Computed values

Zr4S6TeSe, two-dimensional crystal
functional: GGA-PBEsol
ΔE_mix vs. isostructural 2D Zr2S3Se and 2D Zr2S3Te: 1.841 meV per atom